Calculated properties

[DFT-r2SCAN] Ra₂NiN₂ in I4/mmm, #139: absolute value of the spin moment μS at the Ni site (SOC included) = 1.02 μB, absolute value of the spin moment μS at the N site (SOC included) = 0.28 μB
[DFT-r2SCAN] YWFe₁₁ in Imm2, #44: absolute value of the spin moment μS at the Y site (SOC included) = 0.34 μB, absolute value of the spin moment μS at the W site (SOC included) = 0.70 μB, total spin mag. moment incl. SO coupling = 25.86 μB per formula unit
[DFT-r2SCAN] Fe2Ni9Sn in P4/mmm: absolute value of the spin moment μS at the Fe site (SOC included) = 3.22 μB, total spin mag. moment incl. SO coupling = 11.52 μB per formula unit
[DFT-r2SCAN] Hf₂FeIn in P4/mmm, #123: absolute value of the spin moment μS at the Hf site (SOC included) = 0.25 μB, absolute value of the spin moment μS at the Fe site (SOC included) = 1.88 μB, total spin mag. moment incl. SO coupling = 0.97 μB per formula unit
[DFT-r2SCAN] CsOsTeO₆ in Imma, #74: absolute value of the spin moment μS at the Os site (SOC included) = 1.07 μB
[r2SCAN+U] SrUNbO6 in P-31c: absolute value of the spin moment μS at the U site (SOC included) = 0.83 μB, total spin mag. moment incl. SO coupling = 0.93 μB per formula unit
[r2SCAN+rVV10] Li₂NpBr₆ in P-31m, #162: absolute value of the spin moment μS at the Np site (SOC included) = 2.82 μB, total spin mag. moment incl. SO coupling = 2.88 μB per formula unit
[r2SCAN+U] FrTi₃F₉ in C2/m, #12: absolute value of the spin moment μS at the Ti site (SOC included) = 0.95 μB, total spin mag. moment incl. SO coupling = 4.00 μB per formula unit
[DFT-r2SCAN] Ti₄TaMn₅ in P4/mmm, #123: absolute value of the spin moment μS at the Ta site (SOC included) = 0.17 μB, total spin mag. moment incl. SO coupling = 3.80 μB per formula unit
[r2SCAN+U] CaAg2PuCl8 in P2/m: absolute value of the spin moment μS at the Pu site (SOC included) = 3.85 μB
[DFT-r2SCAN] NpH3 in Cmc21: absolute value of the spin moment μS at the Np site (SOC included) = 3.01 μB, total spin mag. moment incl. SO coupling = 1.29 μB per formula unit
[r2SCAN+U] RbCaNpBr6 in P-31c: absolute value of the spin moment μS at the Np site (SOC included) = 3.65 μB, total spin mag. moment incl. SO coupling = 3.88 μB per formula unit